Calculated properties

Formula; Space group; Functional; Result
triclinic ordered Pt₅Sn₀.₅Ge₀.₅; P1̄; r2SCAN; mean distance from Sn to its 12 nearest neighbours 2.822 Å
tetragonal RhPdAs; P4/nmm; HISS; volume 15 Å³ per atom